According to DFT-PBEsol, the (010) monoclinic PtSeTe surface (Cm) (film thickness 3.9 Å) has a calculated band-gap energy of 0.0 eV.

Measurements on SiO2 (phase not stated) find a band gap of 9.0 eV (indirect). According to r²SCAN+rVV10, orthorhombic tridymite (SiO2) (C2221) has a calculated band-gap energy of 6.0 eV.

In experiments on bulk HfO2 (phase not stated), the band gap is 5.93 eV. At the HSE06@PBE level, the (100) rutile HfO$_{2}$ surface (P4$_{2}$/mnm) (film thickness 4.9 Å) shows a calculated band-gap energy of 5.9 eV.

At the HSE06@PBE level, a 2D slab of orthorhombic ordered W$_{0.5}$Mo$_{0.5}$Te$_{2}$ (Pmmn) (N = 2 layers) shows a calculated band-gap energy of 1.4 eV.

At the rSCAN level, the (100) orthorhombic ordered TiSi$_{0.5}$Ge$_{0.5}$ surface (Pmn2$_{1}$) (film thickness 5.5 Å) shows a calculated band-gap energy of 0.0 eV.

According to DFT-HSE06, a 2D slab of rhombohedral BiSbSeTe$_{2}$ (R3m) (N = 3 layers) has a calculated band-gap energy of 0.3 eV.

At the PBE0@PBE level, GeSi5 (Imm2) shows a calculated band-gap energy of 1.8 eV.

At the DFT-PBEsol level, the (100) orthorhombic Co$_{2}$Ir surface (Immm) (film thickness 3.9 Å) (remark: doubtful) shows a calculated band-gap energy of 0.0 eV.